* Ca3C3Cl2 (Cmcm, no. 63): r²SCAN volumetric mass density 2.55 g/cc, E_hull (compound itself excluded from the hull) -48 meV per atom, atomization energy per atom 5.21 eV per atom
* Ag2HgSnTe2Se2 (C2, no. 5): r2SCAN+rVV10 volumetric mass density 6.53 g/cc, E_hull (compound itself excluded from the hull) 39 meV per atom, atomization energy per atom 2.82 eV per atom
* Ba4ZnSi3 (Amm2, no. 38): r²SCAN volumetric mass density 4.42 g/cc, E_hull (compound itself excluded from the hull) 42 meV per atom, atomization energy per atom 3.39 eV per atom, DOS at the Fermi level 0.42 per eV per atom
* Ti7MoCo16Ge8 (Fm-3m): r²SCAN volumetric mass density 8.26 g/cc, E_hull (compound itself excluded from the hull) 13 meV per atom, atomization energy per atom 4.97 eV per atom, DOS at the Fermi level 0.19 per eV per atom
* NbNi47Ge16 (I4/mmm, no. 139): r²SCAN volumetric mass density 9.32 g/cc, E_hull (compound itself excluded from the hull) 24 meV per atom, atomization energy per atom 4.72 eV per atom, DOS at the Fermi level 0.46 per eV per atom
* trigonal GST225: r2SCAN+rVV10 volumetric mass density 6.25 g/cc, E_hull (compound itself excluded from the hull) 30 meV per atom, atomization energy per atom 2.97 eV per atom, DOS at the Fermi level 0.06 per eV per atom; vs experimental value: density 6.441 g/cm³ (trigonal, X-ray density)
* SrCdGa3 (I-4m2): r²SCAN volumetric mass density 6.15 g/cc, E_hull (compound itself excluded from the hull) 13 meV per atom, atomization energy per atom 2.71 eV per atom, DOS at the Fermi level 0.23 per eV per atom
* α-pearl ash: r²SCAN volumetric mass density 2.35 g/cc, E_hull (compound itself excluded from the hull) 15 meV per atom, atomization energy per atom 4.87 eV per atom; vs experimental value: K2CO3 (P21/c): density 2.43 g/cm³ (298 K)